{"formula": "thermal ALD of Cu on Cu(111) from [Cu(iPr-amd)]2, then N₂O", "case": "doses: 10 Pa for 2 s then 100 Pa for 10 s, with 5 s purges, iPr-amd: N,N'-diisopropylacetamidinate", "xc": "a mean-field microkinetic model on RPBE//rev-vdW-DF2 (worse than guessing on published processes)", "remark": "this model missed its lab check; the precursor already loosens a ligand as it lands; the model has no sink for the precursor's carbon, so any that stays limits growth; saturation is unsure, as dense layers rebuild the surface; no growth of Cu; that may be false, as this functional puts deposition too far uphill", "net per-cycle Cu growth at 100 °C [atoms/nm²]": 0.00, "net per-cycle Cu growth at 200 °C [atoms/nm²]": 0.00}